Task: estimate the r²SCAN+rVV10 result for Mo(C6H6)2 adsorbed on a full inhibitor layer of butanethiol (bound by BuSH → C4H9S* + ½ H2; 5.6 per nm²) on bare TiN(100) slab (1.78 nm² supercell) (remark: its electronic state is in doubt; the reference layer relaxed to a lower form).
Answer: nearest-neighbour distance from the molecule's C to inhibitor H 2.92 Å, z-position of the precursor Mo relative to the top heavy atom of the undisturbed layer 4.8 Å and sum of the Bader net atomic charges over the adsorbed molecule 0.13 e